[DFT (r2SCAN)] Ni3S4 in I41/amd, neutral Ni-on-S antisite, 28-atom cell: DOS near EF (about ±0.4 eV) = 0.512 states/eV per atom
[revPBE] TiMoN2 in P3m1, trigonal, P_N defect (site 4 of 4), 25% P substitution: DOS near EF (about ±0.4 eV) = 0.553 states/eV per atom, net μ_spin per cell = 0.001 μ_B, maximum site-projected spin moment = 0.002 μ_B
[DFT (PBE)] rock-salt InN, Zr_In defect, substitution level 1/16 (remark: doubtful): DOS near EF (about ±0.4 eV) = 0.060 states/eV per atom
[DFT (r2SCAN)] NaCl-type ScS: DOS near EF (about ±0.4 eV) = 0.528 states/eV per atom
[DFT (r2SCAN)] NiPd3GeSi3 in Pm: DOS near EF (about ±0.4 eV) = 0.269 states/eV per atom
[DFT (PBE)] NbReSi in P-62m, hexagonal, Ge_Si defect (6-fold site), 11.1% Ge substitution: DOS near EF (about ±0.4 eV) = 0.514 states/eV per atom
[DFT (PBEsol)] Fe2Si in I4/mmm, tetragonal, Ge_Si defect, substitution level 1/9: DOS near EF (about ±0.4 eV) = 0.872 states/eV per atom, near-EF spin polarization = 21.84 %, net μ_spin per cell = 20.62 μ_B, maximum site-projected spin moment = 1.226 μ_B
[DFT (LDA)] TaMoN2 in P6_3/mmc, hexagonal, V_Ta⁰ defect, 32 atoms/cell: DOS near EF (about ±0.4 eV) = 0.341 states/eV per atom
[AM05] ordered Zr0.5Ti0.5Si in Pm, monoclinic, Ta_Ti defect (site 3 of 4), 12.5% Ta substitution (remark: doubtful: the average over energy may be far from the value at the Fermi level itself, and can even change the other way): DOS near EF (about ±0.4 eV) = 0.363 states/eV per atom
[DFT (r2SCAN)] RuIr2NiSi8 in P2/m, monoclinic: DOS near EF (about ±0.4 eV) = 0.327 states/eV per atom
[SCAN] TiNbCN in I-4m2, tetragonal: DOS near EF (about ±0.4 eV) = 0.333 states/eV per atom
[DFT (PBE)] Ta3Mo in Fm-3m: DOS near EF (about ±0.4 eV) = 1.066 states/eV per atom, GH = 64.13 GPa, Hill Young's modulus EH = 174.6 GPa, mixing enthalpy (reference states: Mo and Ta, both in space group Im-3m) = -64.98 meV per atom, Poisson's ratio (Hill) = 0.361, polycrystalline longitudinal sound velocity = 4.419 km/s
[DFT (r2SCAN)] Ti4AlSi3 in Pm, monoclinic: DOS near EF (about ±0.4 eV) = 0.478 states/eV per atom
[DFT (r2SCAN)] Ta5VC6 in P-3m1, trigonal, W_Ta defect (site 3 of 3), 20% W substitution: DOS near EF (about ±0.4 eV) = 0.384 states/eV per atom
[PBE+D3(BJ)] BiSb3Te6 in Cm (remark: doubtful: the average over energy may be far from the value at the Fermi level itself, and can even change the other way): DOS near EF (about ±0.4 eV) = 0.177 states/eV per atom
[DFT (r2SCAN)] (11-20) GaSe surface in P6_3/mmc, hexagonal, thickness t = 9.6 Å (remark: doubtful): DOS near EF (about ±0.4 eV) = 0.283 states/eV per atom
[DFT (LDA)] FeCoNi in Imm2, orthorhombic, V_Fe⁰ defect, 27 atoms/cell (remark: doubtful): DOS near EF (about ±0.4 eV) = 1.357 states/eV per atom, net μ_spin per cell = 37.7 μ_B
[DFT (LDA)] Sn3CuO4 in P4mm, tetragonal, In_Cu defect, substitution level 1/4: DOS near EF (about ±0.4 eV) = 0.193 states/eV per atom
[DFT (PBEsol)] C14 Mg2Y in P6_3/mmc, hexagonal, V_Y⁰ defect, 36 atoms/cell: DOS near EF (about ±0.4 eV) = 1.074 states/eV per atom
[DFT (PBE)] Zr3CN in R3c, rhombohedral, V_Zr⁰ defect, 30 atoms/cell: DOS near EF (about ±0.4 eV) = 0.607 states/eV per atom
[rSCAN] LiIn2 in P-3m1, Ga substituting for Li, 25% Ga (remark: doubtful: the k-mesh, or the interpolation on it, may be too coarse): DOS near EF (about ±0.4 eV) = 0.407 states/eV per atom
[DFT (r2SCAN)] PdAu2In3 in Cmmm, orthorhombic, Ag_Pd defect, substitution level 1/6: DOS near EF (about ±0.4 eV) = 0.329 states/eV per atom
[DFT (PBEsol)] fluorite-type CoSi2, Zn_Co defect, substitution level 1/8: DOS near EF (about ±0.4 eV) = 0.252 states/eV per atom
[GFN1-xTB (tight binding)] Zr2AuSe4 in Fd-3m, cubic: DOS near EF (about ±0.4 eV) = 0.876 states/eV per atom, GH = 16.01 GPa, Hill Young's modulus EH = 44.82 GPa, C11 = 87.43 GPa, C12 = 68.22 GPa, C44 = 22.54 GPa